{"compound": "Sc3CuO", "space_group": "Cmcm, orthorhombic", "method": "r2SCAN", "magnetic moment [μB/atom]": 0.00}
{"compound": "In2AlSb3", "space_group": "Imm2", "method": "r2SCAN+rVV10", "magnetic moment [μB/atom]": 0.00}